* tetragonal Ir2Sc3Mg [P4/mmm, No. 123]: r2SCAN+SOC density of states within about 0.2 eV of the Fermi level 0.386 states/eV per atom
* cubic GaFeMn2 [Fm-3m, No. 225], (110) facet, slab thickness = 4.1 Å: PBEsol density of states within about 0.2 eV of the Fermi level 1.145 states/eV per atom, spin polarisation near the Fermi level -21.02 %, largest spin moment on one atom 3.069 μB
* Ba2SrAu6 [P6/mmm], (10-10) surface, 14.3 Å film: HSE06 density of states within about 0.2 eV of the Fermi level 0.218 states/eV per atom
* tetragonal Ag2RuSc3 [P4/mmm, No. 123]: HSE06 density of states within about 0.2 eV of the Fermi level 0.480 states/eV per atom